DFT results

With r²SCAN, we obtain for Zr8ZnO9 [P1] (close pair) a minimum distance between the two zinc atoms of 2.430 Å.
Calculations on ZnRu7Si8 [Cmmm, #65] (middle pair) with r²SCAN yield a minimum distance between the two zinc atoms of 4.133 Å.